Bis(cyclopentadienyl)dimethylhafnium adsorbed on a full inhibitor layer of (dimethylamino)trimethylsilane (bound by SiMe3(NMe2) → SiC5H14N* + ½ H2; 2.0 per nm²) on bare tungsten(110) (1.48 nm² supercell) was studied in r2SCAN+rVV10, where its minimum molecule–inhibitor H–H distance equals 2.20 angstrom, its Δz of the precursor's Hf from the undisturbed layer's top heavy atom, positive above it equals 2.6 angstrom and its net charge of the adsorbed molecule by Bader charge analysis equals -0.01 e.
Within r2SCAN+rVV10, bis(ethylcyclopentadienyl)ruthenium adsorbed on a full inhibitor layer of butanethiol (bound by BuSH → C4H9S* + ½ H2; 5.9 per nm²) on bare Mo(110) (1.54 nm² cell) is found to have a minimum molecule–inhibitor H–H distance of 2.24 angstrom, a Δz of the precursor's Ru from the undisturbed layer's top heavy atom, positive above it of 3.5 angstrom and a net charge of the adsorbed molecule by Bader charge analysis of 0.01 e.
Within r2SCAN+rVV10, bis(ethylcyclopentadienyl)ruthenium adsorbed on a full inhibitor layer of 1-hexyne (bound by BuCCH → C6H9* + ½ H2; 5.6 per nm²) on bare (100) face of TiN (1.78 nm² supercell) is found to have a minimum molecule–inhibitor H–H distance of 2.26 angstrom, a Δz of the precursor's Ru from the undisturbed layer's top heavy atom, positive above it of 3.1 angstrom and a net charge of the adsorbed molecule by Bader charge analysis of 0.01 e.
(diisopropylamino)silane adsorbed on a full inhibitor layer of butanethiol (bound by BuSH → C4H9S* + ½ H2; 5.7 per nm²), less one molecule per cell, on bare ruthenium(0001) (1.57 nm² supercell) was studied in r2SCAN+rVV10, where its minimum molecule–inhibitor H–H distance equals 2.30 angstrom, its Δz of the precursor's Si from the undisturbed layer's top heavy atom, positive above it equals 1.4 angstrom and its net charge of the adsorbed molecule by Bader charge analysis equals 0.00 e.